HSE06 on r2SCAN geometries gives an O atom (bonded to 2 Ga and 1 Zn; 3.16 Å from the defect) at interstitial H (charge -1; as a hydroxyl; nearest metals Ga at 2.5 Å, Ga at 2.6 Å, Zn at 2.6 Å, Zn at 2.9 Å and Zn at 3.4 Å) in gallium zinc oxide (amorphous, 1 Ga per 1 Zn) (remark: such values missed their lab check; a learned potential made the glass; metals trap two of the electrons; includes a lasting rearrangement of the glass) a quadrupole coupling C_Q of ¹⁷O of 4.36 MHz.
HSE06 on r2SCAN geometries predicts that an O atom (bonded to 2 In, 1 Ga and 1 Zn; 3.37 Å from the defect) at interstitial H (charge -1; as a hydroxyl; nearest metals Ga at 2.6 Å, In at 2.7 Å, In at 2.7 Å, Zn at 2.8 Å and Zn at 2.8 Å) in amorphous In-Ga-Zn oxide (In:Ga:Zn = 3:1:2) (remark: such values missed their lab check; a learned potential made the glass; metals trap two of the electrons, and in HSE06 such forms are almost never as stable as charge +1; includes a lasting rearrangement of the glass) has a quadrupole coupling C_Q of ¹⁷O of 2.15 MHz.
LAK on r2SCAN geometries predicts that an O atom (of a hydroxyl; neighbours Zn at 2.02 Å (which has 4 O), Zn at 2.09 Å (4 O), In at 2.33 Å (6 O); H at 0.967 Å; 0.97 Å from the defect) at interstitial H (charge +1; as a hydroxyl; nearest metals Zn at 2.4 Å, Zn at 2.5 Å, Zn at 2.5 Å, In at 2.8 Å and Zn at 2.9 Å) in amorphous In-Zn oxide (In:Zn = 2:1) (remark: such values missed their lab check; a learned potential made the glass) has a quadrupole coupling C_Q of ¹⁷O of -7.60 MHz and a field-gradient asymmetry η of 0.15.
LAK on r2SCAN geometries predicts that an O atom (bonded to 1 In and 2 Zn; 3.06 Å from the defect) at an O vacancy (charge +2; the missing O was bonded to 2 In and 1 Zn; nearest metals In at 2.3 Å, Zn at 2.6 Å, Zn at 2.8 Å, In at 2.9 Å and Zn at 3.2 Å) in amorphous InGaZnO_x (In/Ga/Zn molar ratio 2/1/2) (remark: such values missed their lab check; a learned potential made the glass) has a quadrupole coupling C_Q of ¹⁷O of 4.83 MHz.
r2SCAN predicts that an O atom (bonded to 3 In and 1 Zn; 3.52 Å from the defect) at interstitial H (charge -1; as a hydroxyl; nearest metals In at 2.3 Å, Zn at 2.5 Å, In at 2.5 Å, In at 2.7 Å and Zn at 3.0 Å) in amorphous InGaZnO_x (In/Ga/Zn molar ratio 5/1/3) (remark: such values missed their lab check; a learned potential made the glass; metals trap two of the electrons, and in HSE06 such forms are almost never as stable as charge +1; includes a lasting rearrangement of the glass) has a quadrupole coupling C_Q of ¹⁷O of -2.49 MHz and a field-gradient asymmetry η of 0.14.
LAK on r2SCAN geometries predicts that an O atom (bonded to 3 Ga; 2.52 Å from the defect) at an O vacancy holding two H (charge 0; as two H on metals; the missing O was bonded to 3 Ga; nearest metals Ga at 1.7 Å, Ga at 1.9 Å, Ga at 2.3 Å, Ga at 3.3 Å and Ga at 3.4 Å) in amorphous Ga-Zn oxide (Ga:Zn = 5:1) (remark: such values missed their lab check; a learned potential made the glass) has a quadrupole coupling C_Q of ¹⁷O of 4.23 MHz.
r2SCAN gives an O atom (bonded to 2 In, 1 Ga and 1 Zn; 2.32 Å from the defect) at interstitial H (charge -1; as a hydroxyl; nearest metals In at 2.4 Å, Ga at 2.5 Å, Ga at 2.7 Å, In at 2.8 Å and In at 2.8 Å) in amorphous InGaZnO_x (In/Ga/Zn molar ratio 1/4/1) (remark: such values missed their lab check; a learned potential made the glass; metals trap two of the electrons, and in HSE06 such forms are almost never as stable as charge +1; includes a lasting rearrangement of the glass) a quadrupole coupling C_Q of ¹⁷O of 3.62 MHz and a field-gradient asymmetry η of 0.56.
HSE06 on r2SCAN geometries gives an O atom (bonded to 4 Zn at 1.94 to 2.03 Å) (the lower in coupling of 2 such) in indium zinc oxide (amorphous, 1 In per 5 Zn) (defect-free, quenched sample 5) (remark: such values missed their lab check; a learned potential made the glass) a quadrupole coupling C_Q of ¹⁷O of -1.83 MHz.
r2SCAN gives an O atom (bonded to 2 In and 1 Zn at 1.89 to 2.09 Å) in indium zinc oxide (amorphous, 5 In per 1 Zn) (defect-free, quenched sample 5) (remark: such values missed their lab check; a learned potential made the glass) a quadrupole coupling C_Q of ¹⁷O of 5.37 MHz and a field-gradient asymmetry η of 0.50.
LAK on r2SCAN geometries gives an O atom (of a hydroxyl; neighbours Zn at 2.13 Å (which has 4 O), In at 2.24 Å (6 O), In at 2.40 Å (5 O); H at 0.990 Å; 0.99 Å from the defect) at interstitial H (charge +1; as a hydroxyl; nearest metals Zn at 2.2 Å, In at 2.6 Å, In at 2.7 Å, In at 2.7 Å and In at 2.9 Å) in indium zinc oxide (amorphous, 1 In per 1 Zn) (remark: such values missed their lab check; a learned potential made the glass) a quadrupole coupling C_Q of ¹⁷O of -4.64 MHz and a field-gradient asymmetry η of 0.76.
r2SCAN gives an O atom (bonded to 2 In and 2 Ga; 2.60 Å from the defect) at an O vacancy holding two H (charge 0; as two H on metals; the missing O was bonded to 1 In and 2 Ga; nearest metals Ga at 1.8 Å, In at 2.2 Å, Ga at 2.4 Å, Ga at 3.4 Å and Ga at 3.8 Å) in amorphous InGaZnO_x (In/Ga/Zn molar ratio 2/3/1) (remark: such values missed their lab check; a learned potential made the glass) a quadrupole coupling C_Q of ¹⁷O of 2.31 MHz and a field-gradient asymmetry η of 0.69.
r2SCAN predicts that an O atom (bonded to 3 In and 1 Ga at 1.92 to 2.33 Å) in indium gallium oxide (amorphous, 3 In per 1 Ga) (defect-free, quenched sample 6) (remark: such values missed their lab check; a learned potential made the glass; the sign means little, as η is near 1) has a quadrupole coupling C_Q of ¹⁷O of -1.37 MHz and a field-gradient asymmetry η of 0.95.
LAK on r2SCAN geometries gives an O atom (bonded to 2 In and 2 Zn; 3.70 Å from the defect) at interstitial H (charge -1; as H on metal; nearest metals Zn at 1.6 Å, In at 1.9 Å, Zn at 2.1 Å, Zn at 2.6 Å and Zn at 3.2 Å) in amorphous In-Zn oxide (In:Zn = 1:2) (remark: such values missed their lab check; a learned potential made the glass; usually not the lowest form at this charge) a quadrupole coupling C_Q of ¹⁷O of 2.48 MHz.
r2SCAN predicts that an O atom (bonded to 1 In and 2 Ga at 1.87 to 2.09 Å) in amorphous In-Ga-Zn oxide (In:Ga:Zn = 1:3:2) (defect-free, quenched sample 8) (remark: such values missed their lab check; a learned potential made the glass) has a quadrupole coupling C_Q of ¹⁷O of 5.78 MHz and a field-gradient asymmetry η of 0.14.
r2SCAN predicts that an O atom (bonded to 2 In and 2 Zn; 2.72 Å from the defect) at an O vacancy (charge +2; the missing O was bonded to 2 In and 2 Zn; nearest metals Zn at 2.1 Å, In at 2.3 Å, In at 2.3 Å, Zn at 2.4 Å and Zn at 3.5 Å) in amorphous InGaZnO_x (In/Ga/Zn molar ratio 2/1/3) (remark: such values missed their lab check; a learned potential made the glass) has a quadrupole coupling C_Q of ¹⁷O of 2.38 MHz and a field-gradient asymmetry η of 0.48.
HSE06 on r2SCAN geometries predicts that an O atom (bonded to 1 In and 2 Ga; 3.11 Å from the defect) at an O vacancy holding one H (charge +1; as H on metal; the missing O was bonded to 1 In and 2 Ga; nearest metals Ga at 1.9 Å, In at 2.2 Å, Ga at 2.4 Å, Ga at 2.9 Å and Ga at 3.5 Å) in indium gallium oxide (amorphous, 1 In per 1 Ga) (remark: such values missed their lab check; a learned potential made the glass) has a quadrupole coupling C_Q of ¹⁷O of 4.53 MHz.
HSE06 on r2SCAN geometries gives an O atom (neighbours Ga at 1.83 Å (which has 4 O), Ga at 1.85 Å (5 O), Ga at 1.98 Å (4 O); 2.53 Å from the defect) at interstitial H (charge -1; as H on metal; nearest metals Ga at 1.6 Å, Ga at 2.5 Å, Zn at 2.6 Å, Ga at 2.9 Å and Ga at 3.1 Å) in gallium zinc oxide (amorphous, 2 Ga per 1 Zn) (remark: such values missed their lab check; a learned potential made the glass; usually not the lowest form at this charge) a quadrupole coupling C_Q of ¹⁷O of 6.28 MHz and a field-gradient asymmetry η of 0.52.
LAK on r2SCAN geometries gives an O atom (of a hydroxyl; neighbours In at 2.16 Å (which has 6 O), In at 2.28 Å (5 O), In at 2.40 Å (6 O); H at 1.028 Å; 1.03 Å from the defect) at interstitial H (charge -1; as a hydroxyl; nearest metals In at 2.3 Å, In at 2.7 Å, In at 2.7 Å, In at 2.8 Å and In at 3.1 Å) in amorphous In2O3 (remark: such values missed their lab check; a learned potential made the glass; it may ionize in a larger cell; metals trap two of the electrons, and in HSE06 such forms are almost never as stable as charge +1; includes a lasting rearrangement of the glass; the sign means little, as η is near 1) a quadrupole coupling C_Q of ¹⁷O of -2.84 MHz and a field-gradient asymmetry η of 0.85.
r2SCAN predicts that an O atom (bonded to 1 In and 2 Ga at 1.84 to 2.10 Å) in indium gallium oxide (amorphous, 1 In per 5 Ga) (defect-free, quenched sample 6) (remark: such values missed their lab check; a learned potential made the glass) has a quadrupole coupling C_Q of ¹⁷O of 5.14 MHz and a field-gradient asymmetry η of 0.49.
r2SCAN predicts that an O atom (bonded to 4 In; 3.47 Å from the defect) at interstitial H (charge +1; as a hydroxyl; nearest metals In at 2.4 Å, In at 2.6 Å, In at 2.7 Å, In at 2.8 Å and In at 3.1 Å) in amorphous InGaZnO_x (In/Ga/Zn molar ratio 10/1/1) (remark: such values missed their lab check; a learned potential made the glass; the sign means little, as η is near 1) has a quadrupole coupling C_Q of ¹⁷O of 1.35 MHz and a field-gradient asymmetry η of 0.92.
r2SCAN gives an O atom (bonded to 1 Ga and 3 Zn; 2.89 Å from the defect) at an O vacancy (charge 0; the missing O was bonded to 1 Ga and 3 Zn; nearest metals Zn at 1.7 Å, Zn at 1.8 Å, Zn at 1.9 Å, Ga at 3.0 Å and Zn at 3.2 Å) in gallium zinc oxide (amorphous, 1 Ga per 2 Zn) (remark: such values missed their lab check; a learned potential made the glass; includes a lasting rearrangement of the glass; the sign means little, as η is near 1) a quadrupole coupling C_Q of ¹⁷O of 3.40 MHz and a field-gradient asymmetry η of 0.94.
r2SCAN predicts that an O atom (bonded to 3 In and 1 Zn; 3.24 Å from the defect) at an O vacancy with one H 3.9 Å away (charge +1; as H on metal; the missing O was bonded to 1 In and 3 Zn; the metals nearest to the vacant site are Zn at 2.0 Å, Zn at 2.1 Å, Zn at 2.4 Å, In at 2.5 Å and In at 3.0 Å) in amorphous InGaZnO_x (In/Ga/Zn molar ratio 3/1/1) (remark: such values missed their lab check; a learned potential made the glass) has a quadrupole coupling C_Q of ¹⁷O of -2.06 MHz and a field-gradient asymmetry η of 0.31.
HSE06 on r2SCAN geometries predicts that an O atom (neighbours Ga at 1.85 Å (which has 4 O), Ga at 1.95 Å (4 O), Ga at 1.97 Å (4 O); 2.09 Å from the defect) at an O vacancy (charge +2; the missing O was bonded to 2 Ga and 1 Zn; nearest metals Ga at 1.9 Å, Zn at 2.3 Å, Ga at 2.6 Å, Zn at 3.2 Å and Zn at 3.2 Å) in amorphous In-Ga-Zn oxide (In:Ga:Zn = 1:2:1) (remark: such values missed their lab check; a learned potential made the glass) has a quadrupole coupling C_Q of ¹⁷O of 6.45 MHz and a field-gradient asymmetry η of 0.06.
r2SCAN predicts that an O atom (bonded to 1 In and 3 Zn at 1.91 to 2.25 Å) in amorphous InGaZnO_x (In/Ga/Zn molar ratio 1/1/4) (defect-free, quenched sample 5) (remark: such values missed their lab check; a learned potential made the glass) has a quadrupole coupling C_Q of ¹⁷O of 3.72 MHz and a field-gradient asymmetry η of 0.87.
LAK on r2SCAN geometries predicts that an O atom (bonded to 3 In; to 4 In without the defect; 3.12 Å from the defect) at interstitial H (charge -1; as a hydroxyl; nearest metals Ga at 2.5 Å, In at 2.7 Å, Ga at 3.1 Å, In at 3.2 Å and Ga at 3.2 Å) in amorphous In-Ga oxide (In:Ga = 1:2) (remark: such values missed their lab check; a learned potential made the glass; the structure isn't a minimum in HSE06; metals trap two of the electrons, and in HSE06 such forms are almost never as stable as charge +1; includes a lasting rearrangement of the glass) has a quadrupole coupling C_Q of ¹⁷O of 4.83 MHz.
r2SCAN gives an O atom (bonded to 3 Ga; 3.87 Å from the defect) at interstitial H (charge -1; as a hydroxyl; nearest metals Ga at 2.4 Å, Ga at 2.4 Å, Ga at 2.6 Å, Ga at 2.6 Å and Ga at 2.6 Å) in amorphous Ga2O3 (remark: such values missed their lab check; a learned potential made the glass; metals trap two of the electrons; includes a lasting rearrangement of the glass) a quadrupole coupling C_Q of ¹⁷O of 6.07 MHz and a field-gradient asymmetry η of 0.10.
HSE06 on r2SCAN geometries predicts that an O atom (bonded to 2 In and 2 Ga; to 1 In and 2 Ga without the defect; 2.52 Å from the defect) at an O vacancy with one H 2.7 Å away (charge -1; as H on metal; the missing O was bonded to 2 In and 2 Zn; the metals nearest to the vacant site are In at 1.7 Å, Zn at 1.9 Å, In at 2.0 Å, Zn at 2.7 Å and Ga at 3.6 Å) in amorphous In-Ga-Zn oxide (In:Ga:Zn = 5:1:6) (remark: such values missed their lab check; a learned potential made the glass; it may ionize in a larger cell; metals trap two of the electrons, and in HSE06 such forms are almost never as stable as charge +1) has a quadrupole coupling C_Q of ¹⁷O of -3.24 MHz.
r2SCAN predicts that an O atom (bonded to 3 Ga; 3.92 Å from the defect) at interstitial H (charge -1; as H on metal; nearest metals In at 1.7 Å, In at 2.7 Å, In at 2.9 Å, In at 3.3 Å and In at 3.4 Å) in amorphous In-Ga oxide (In:Ga = 2:1) (remark: such values missed their lab check; a learned potential made the glass; usually not the lowest form at this charge; includes a lasting rearrangement of the glass) has a quadrupole coupling C_Q of ¹⁷O of 5.56 MHz and a field-gradient asymmetry η of 0.11.
LAK on r2SCAN geometries predicts that an O atom (bonded to 3 In and 1 Ga; to 2 In and 1 Ga without the defect; 3.89 Å from the defect) at an O vacancy (charge +2; the missing O was bonded to 3 In and 1 Zn; nearest metals In at 2.3 Å, In at 2.3 Å, Zn at 2.5 Å, In at 2.5 Å and Ga at 3.4 Å) in amorphous In-Ga-Zn oxide (In:Ga:Zn = 3:2:1) (remark: such values missed their lab check; a learned potential made the glass; includes a lasting rearrangement of the glass) has a quadrupole coupling C_Q of ¹⁷O of 2.87 MHz.
r2SCAN gives an O atom (bonded to 4 Zn; 3.70 Å from the defect) at an O vacancy holding one H (charge +1; as H on metal; the missing O was bonded to 1 Ga and 2 Zn; nearest metals Zn at 1.7 Å, Zn at 1.8 Å, Ga at 2.9 Å, Zn at 3.0 Å and Zn at 3.5 Å) in gallium zinc oxide (amorphous, 1 Ga per 5 Zn) (remark: such values missed their lab check; a learned potential made the glass) a quadrupole coupling C_Q of ¹⁷O of 2.55 MHz and a field-gradient asymmetry η of 0.65.
HSE06 on r2SCAN geometries gives an O atom (bonded to 2 Ga and 1 Zn at 1.83 to 2.36 Å) in amorphous In-Ga-Zn oxide (In:Ga:Zn = 1:3:6) (defect-free, quenched sample 5) (remark: such values missed their lab check; a learned potential made the glass) a quadrupole coupling C_Q of ¹⁷O of 6.44 MHz.
LAK on r2SCAN geometries predicts that an O atom (bonded to 4 In; 3.40 Å from the defect) at an O vacancy holding one H (charge -1; as H on metal; the missing O was bonded to 3 In and 1 Zn; nearest metals In at 2.0 Å, In at 2.0 Å, Zn at 2.3 Å, In at 2.7 Å and Zn at 3.2 Å) in amorphous InGaZnO_x (In/Ga/Zn molar ratio 4/2/3) (remark: such values missed their lab check; a learned potential made the glass; it may ionize in a larger cell; metals trap two of the electrons, and in HSE06 such forms are almost never as stable as charge +1) has a quadrupole coupling C_Q of ¹⁷O of 2.45 MHz.